Compound  Space group  Case  Method  Remark  Result  lab value
AlC₂Zr  P4/mmm, no. 123  -  PET-OMAD-S (machine-learned potential)  -  Hill-averaged shear modulus G_H 105.1 GPa; Hill-averaged Young's modulus 267.2 GPa; C11 384.9 GPa; C12 117.0 GPa; C13 103.4 GPa; C33 341.8 GPa  -
AsAu₂PSe₈  C2, no. 5  -  DFT (PBEsol)  doubtful  mean clamped-ion dielectric constant 14.41; static refractive index n(0) averaged over directions 3.796  -
Co₂CuPtTi₂W₂  Fmmm, no. 69  -  HSEsol  -  computed band-gap energy 0.00 eV  -
ScC₃O₆H₃  R3m, no. 160  -  DFT (r2SCAN)  -  total (electronic + ionic) dielectric constant 11.0  -
B₂Ge₃P₂Si  C2, no. 5  -  DFT (r2SCAN)  -  formation energy from the elements -0.07 eV/atom  -
Ag₄Au₃Bi₄Cu  I4̄2m, no. 121  on the lattice of Ag4CuAu3Sb4  DFT (PBEsol)  -  average nearest-neighbour interatomic distance 2.744 angstrom; avg. NN distance at the Bi site (9 neighbors) 2.976 angstrom  -
CaCu₂GaSi  I4mm, no. 107  on the lattice of CaRh2GaSi  DFT (PBEsol)  -  room-temperature resistivity 14.8 micro-ohm cm  -
N₄V₃W  Cmm2, no. 35  -  PET-OMat-S (machine-learned potential)  -  formation energy from the elements -1.05 eV/atom  -
GeSe₂ (germanium(IV) selenide)  I4̄2d, no. 122  -  DFT (r2SCAN)  -  average volume per atom 28.2 Å³ per atom  -
BaMgSi₃  I4̄m2, no. 119  -  DFT (PBEsol)  -  formation energy from the elements -0.23 eV/atom  -
ScGeSe3  Cmc21  +1% biaxial strain in the (010) plane, other dimensions held  OFR2  -  density of states within about 0.2 eV of the Fermi energy 0.266 states/eV per atom  -
Co₂GaNb  I4/mmm, no. 139  -  PBEsol+DMFT  -  largest local d moment surviving at long times in the paramagnet 0.578 μB; instantaneous d-shell moment (maximum over sites) 1.697 μB; mass enhancement factor 2.071  -
AgBiCl₈Cr₂  I422, no. 97  -  hybrid DFT (HSE06)  not the ground state  average volume per atom 24.0 Å³ per atom  -
ScCdNi4  F-43m  -2% uniaxial strain along [001]  DFT (r2SCAN)  without LO-TO splitting  highest optical phonon frequency at Γ 349 1/cm  -
CuIr₂Zn  P4mm, no. 99  -  hybrid DFT (HSE06)  -  computed band-gap energy 0.00 eV  -
GePb₃Si₆  R3m, no. 160  on the lattice of Sn3GeSi6  PET-OMat-S (machine-learned potential)  without LO-TO splitting  highest optical phonon frequency at Γ 463 1/cm  -
BaILuO₆  P312, no. 149  +3% biaxial strain in the (0001) plane, other dimensions held  DFT (r2SCAN)  -  computed band-gap energy 2.62 eV  -
BaLaNbO₆Zn  P1, no. 1  -  DFT (PBEsol)  -  a-axis length 5.663 angstrom; unit cell dimension b 5.665 angstrom; lattice parameter c 5.684 angstrom; calculated density 6.764 g/cc; average nearest-neighbour interatomic distance 2.098 angstrom  -
InBNP  Pmc21  -  DFT (PBEsol)  -  average volume per atom 13.6 Å³ per atom  -
Ti2MoGa  P4/mmm  -  DFT (PBEsol)  -  formation energy from the elements -0.42 eV/atom  -
HfMgO₆Sc₂  R3̄, no. 148  -  hybrid DFT (HSE06)  -  computed E_g^dir 6.529 eV  -
Ba₂In₂O₅ (barium indium oxide)  Ima2, no. 46  -1% biaxial strain in the (001) plane  DFT (r2SCAN)  -  total (electronic + ionic) dielectric constant 13.9  -
CGe₂  I4₁/amd, no. 141  -  DFT (r2SCAN)  -  average volume per atom 15.2 Å³ per atom  -
rutile vanadium(IV) oxide  -  -  DFT (PBEsol)  -  density of states within about 0.4 eV of the Fermi energy 0.546 states/eV per atom; near-E_F spin polarization 68.42 %; maximum spin magnetic moment on a single atom 0.860 μB  -
AuCu₂InSn₂  P4̄m2, no. 115  -  r2SCAN+rVV10  -  formation energy from the elements -0.02 eV/atom  -
AgInTe₂ (silver indium ditelluride)  R3m, no. 160  -  PBEsol+D3(BJ)  -  computed band-gap energy 0.00 eV  AgInTe2 (chalcopyrite, I-42d): band gap = 0.95 eV
Pb2SnSTe2  P3m1  +1.6% biaxial strain in the (0001) plane, other dimensions held  PET-OMat-S (machine-learned potential)  without LO-TO splitting  highest optical phonon frequency at Γ 162 1/cm  -
Hg₆MgTe₇  R3m, no. 160  -0.8% uniaxial strain along [0001]  DFT (r2SCAN)  -  average lateral strain 0.230 %  -
MoP₂ (molybdenum diphosphide)  Cmc2₁, no. 36  +2% biaxial strain in the (100) plane  PET-MAD-S 1.6 (machine-learned potential)  -  lowest optical phonon frequency at Γ (imaginary shown as negative) 192.1 1/cm  -
Au₂BaSc  P4/mmm, no. 123  -  DFT (PBEsol)  without LO-TO splitting  highest optical phonon frequency at Γ 188 1/cm  -
FrRbSSe₃  Cm, no. 8  -  DFT (PBEsol)  -  average volume per atom 32.5 Å³ per atom  -
CaCuZn  Imma, no. 74  -  DFT (PBEsol)  -  formation energy from the elements -0.17 eV/atom  -